Au adatom on monolayer WSe2, biaxial tensile strain ε = 3%, single-adatom limit; transition-state theory on rev-vdW-DF2 with r2SCAN+rVV10's prefactor (remark: the same calculation in r2SCAN+rVV10 missed its lab check on barriers; only a scale, as the barrier is under 3 kT); single-path hopping rate in the most favourable direction at 25 °C 7.2e+10 s⁻¹; single-path hopping rate in the most favourable direction at 100 °C 1e+11 s⁻¹; single-path hopping rate in the most favourable direction at 250 °C 1.5e+11 s⁻¹; single-path hopping rate in the most favourable direction at 400 °C 1.9e+11 s⁻¹
Ni substituting for Al at the Σ5 (310)[001] symmetric tilt grain boundary in L12 Al3Sc, areal solute density 0.95 atoms/nm²; r²SCAN (remark: not checked against measurements); lowest segregation energy relative to the same kind of site in bulk Al3Sc (negative if bound) -1.19 eV
hydrogen loss from adsorbed CH3CH(CH3)NCHCH3 (CH3CH(CH3)NCHCH3* → CH3CH(CH3)NCCH3* + H*) on the Ni/Si-terminated NiSi(010) slab with bulk axes b < a < c; rev-vdW-DF2; r(C···H) of the scissile bond in the transition structure 1.82 Å; modulus of the imaginary harmonic frequency of the transition structure on a rigid slab 229 cm-1; Bader charge on the adsorbate in the transition state (net) -1.18 e; ZPE(TS) − ZPE(reactant state) -0.17 eV
theta-Al2O3 [C2/m], defect pair of Ga replacing Al and Hf replacing Al, charge 0, spin 1/2, on the Al site with 4 O at a mean 1.77 Å and the Al site with 6 O at a mean 1.93 Å, about C1 symmetry, nucleus: Al with 6 O at 1.83 to 2.00 Å, 3.06 Å from the atom with the most spin; HSE (remark: this charge is never the stable one); ²⁷Al quadrupolar coupling constant -4.00 MHz; EFG asymmetry (V_xx − V_yy)/V_zz 0.53; site spin magnetisation (Voronoi-cell integration) 0.008 electrons; s-orbital spin population in the atom's PAW sphere 0.005 electrons; local p-channel spin population (PAW-sphere projection) 0.003 electrons; integrated d spin density inside the atomic PAW sphere 0.001 electrons